compound	symmetry	case	theory	remark	result
Cd6TeS3Se2	No. 8	-	PBE+D3(BJ)	doubtful	hole effective mass (harmonic mean over directions) 0.250 m_e
barium zirconium tin oxide (Ba3Zr2SnO9)	No. 164	-	PBEsol	doubtful	hole effective mass (harmonic mean over directions) 1.133 m_e
NaLiTaNbO6	R3	-	PBE	doubtful	hole effective mass (harmonic mean over directions) 3.024 m_e
Li6VBr7Cl	No. 107	-	r²SCAN	doubtful	hole effective mass (harmonic mean over directions) 6.292 m_e
Cs2FI	P4/mbm	-	BLYP	-	hole effective mass (harmonic mean over directions) 0.889 m_e; GH 4.04 GPa; modulus of elasticity (Hill average) 10.91 GPa; C11 18.87 GPa; C12 7.30 GPa; C13 5.60 GPa
beta-GaS	P63/mmc	sheet, 1 layer	LDA	-	hole effective mass (harmonic mean over directions) 2.364 m_e
indium aluminum gallium oxide (InAlGa2O6)	No. 146	-	PBE	doubtful	hole effective mass (harmonic mean over directions) 1.628 m_e
CuAg2TeS3Cl	No. 8	-	PBE	doubtful	hole effective mass (harmonic mean over directions) 1.043 m_e
ZrSSe	No. 156	isolated sheet, layer number N = 1	rev-vdW-DF2	-	hole effective mass (harmonic mean over directions) 0.201 m_e
ordered Na0.5Li0.5H	No. 123	-	PBEsol	-	hole effective mass (harmonic mean over directions) 0.666 m_e; frequency of the highest optical mode at Γ in the computed cell 1012 cm^-1; ΔH_mix relative to NaH (Fm-3m) and LiH (Fm-3m) 60.70 meV per atom
Ga3PAsSb	No. 44	-	LDA	-	hole effective mass (harmonic mean over directions) 0.075 m_e; GH 42.61 GPa; modulus of elasticity (Hill average) 106.6 GPa; Hill-averaged Poisson ratio 0.251; calculated Vickers hardness (empirical relation) 6.434 GPa
MoSeTe	No. 186	isolated sheet, 3-layer stack	rev-vdW-DF2	doubtful: the gap is so narrow that the bands may be inverted	hole effective mass (harmonic mean over directions) 1.714 m_e